Computed values

At the optB88-vdW//rev-vdW-DF2 level, SiN(CH3)2 on tetragonal WSi2(112) with Si termination (remark: the same calculation in rev-vdW-DF2 missed its lab check) shows a formation energy (against CH4(g), NH3(g), SiH4(g) and H2(g)) of 0.89 eV. According to r2SCAN, the C interstitial near the SiO2/4H-SiC(11-20) interface (4.7 Å into the amorphous SiO2 from interface 1, bonded to 2 O + 1 Si at charge +2, bonded to 1 O + 2 Si at charge -2, Fermi level at the VBM of 4H-SiC, against graphite) (remark: one site in one model; not converged with the cell's size; not checked against measurements) has a formation energy (charge -1) of 6.78 eV and a formation energy (charge -2) of 9.89 eV. At the r2SCAN+rVV10//rev-vdW-DF2 level, F-precovered Mo(110) (7.1 F per nm²) with adsorbed OH (surface cell area 1.12 nm²) (remark: the same calculation in rev-vdW-DF2 missed its lab check on clean surfaces) shows a formation energy (against H2O(g) and H2(g)) of -1.43 eV and a change in adsorption energy from the clean surface (positive if weaker) of 0.13 eV. At the r2SCAN level, interstitial hydrogen near the interface between amorphous HfO2 and the underlying amorphous SiO2 (z = 0.4 Å into a-SiO2 (z = 0 at interface 2), nearest bonded atoms 1 O at q = +1 and 1 Si at q = -1, ε_F = ε_VBM of a-HfO2, μ set by molecular H2) (remark: one site in one model; not checked against measurements) shows a formation energy (charge +1) of -2.48 eV. At the DD-PBE0 level, N on O's site in amorphous In-Zn oxide (In:Zn = 1:3) (at an O site originally bonded to Zn at 1.99 Å, Zn at 2.02 Å, In at 2.13 Å, In at 2.30 Å, Fermi level at the conduction band minimum, against ½N2 and ½O2) (remark: a learned potential made the glass; not checked against measurements, and a related check on crystals missed; a single hole may be bound too weakly; one site in one model) shows a formation energy (charge 0) of 4.87 eV. At the rev-vdW-DF2 level, Rh(chd) adsorbed on Rh(111) (chd: 1,3-cyclohexadiene) (remark: this method missed its lab check) shows a formation energy (against Rh(s), CH4(g) and H2(g)) of 5.57 eV. At the r2SCAN level, an O vacancy holding one H in amorphous InGaZnO4 of low density (5.24 g/cm³) (mean over sites, Fermi level at the conduction band minimum, against ½O2 and ½H2) (remark: a learned potential made the glass; not checked against measurements) shows a formation energy (charge +1) of 3.18 eV. At the HSE06 level, O2 as a molecular interstitial in an amorphous oxide with cation composition In:Ga = 1:2 (cavity-adjacent position occupied in the 0 charge state by spin-triplet O2, both O atoms uncoordinated by metal, ε_F at the CBM, chemical potential taken from O2 gas) (remark: a learned potential made the glass; not checked against measurements, and a related check on crystals missed; without dispersion; one site in one model) shows a formation energy (charge 0) of 1.20 eV and a formation energy (charge -1) of 0.70 eV. According to r2SCAN, one Cl atom replacing one O atom in a-In2O3 (O site initially coordinated by four In (2.05, 2.11, 2.20, 2.23 Å), Fermi level at the CBM, chemical potentials from ½Cl2 and ½O2) (remark: a learned potential made the glass; not checked against measurements; one site in one model) has a formation energy (charge +1) of 1.90 eV. According to rev-vdW-DF2, Ti(CH3CH(CH3)OH)(NH)(ads) on TiN(100) (N/Ti termination) (remark: this method missed its lab check) has a formation energy (against Ti(s), CH4(g), H2O(g), NH3(g) and H2(g)) of 1.29 eV. According to optB88-vdW//rev-vdW-DF2, Hf(CH3O)(MeCp)2(CH2) adsorbed on Si-terminated HfSi(210) (axes b < c < a) (remark: the same calculation in rev-vdW-DF2 missed its lab check) has a formation energy (against Hf(s), CH4(g), H2O(g) and H2(g)) of 8.93 eV. According to optB88-vdW//rev-vdW-DF2, SiCl* on Co/Si-terminated CoSi2(110) (remark: the same calculation in rev-vdW-DF2 missed its lab check) has a formation energy (against SiH4(g), HCl(g) and H2(g)) of -1.58 eV.